Computed values

rev-vdW-DF2//r2SCAN+rVV10 predicts that an inhibitor layer of trimethoxy(phenyl)silane (bound by SiPh(OMe)3 + H* → SiC8H11O2* + CH4O) on a-Al2O3 slab with 7.2 surface OH per nm² (A = 1.11 nm² per cell) (remark: r2SCAN+rVV10 missed its lab check on layers' densities and losses; one patch of a glass that a learned potential made; sensitive to the site; the full layer is bonded otherwise than a lone molecule; the slab has a lower form) has a saturation coverage, until sites run out or further molecules gain over 1.2 eV less than the first of 2.7 molecules per nm².
rev-vdW-DF2//r2SCAN+rVV10 gives an inhibitor layer of trichloro(propyl)silane (bound by Si(nPr)Cl3 + H* → SiC3H7Cl2* + HCl) on a-SiO2 slab with 4.1 surface OH per nm² (A = 1.45 nm² per cell) (remark: r2SCAN+rVV10 missed its lab check on layers' densities and losses; one patch of a glass that a learned potential made; the slab has a lower form; this layer may not form) a saturation coverage, until sites run out or further molecules gain over 0.5 eV less than the first of 2.1 molecules per nm².
rev-vdW-DF2//r2SCAN+rVV10 predicts that an inhibitor layer of benzotriazole (bound by benzotriazole → C6H4N3* + ½ H2) on bare Cu(111) (1.48 nm² cell) (remark: r2SCAN+rVV10 missed its lab check on layers' densities and losses) has a saturation coverage, until sites run out or further molecules gain over 0.7 eV less than the first of 4.7 molecules per nm².
r2SCAN+rVV10 gives an inhibitor layer of butylphosphonic acid (bound by BuPO3H2 → PC4H10O3* + ½ H2) on clean ruthenium (0001) surface (A = 1.57 nm² per cell) (remark: this method missed its lab check on layers' densities and losses) a saturation coverage, until sites run out or further molecules gain over 1.7 eV less than the first of 5.7 molecules per nm².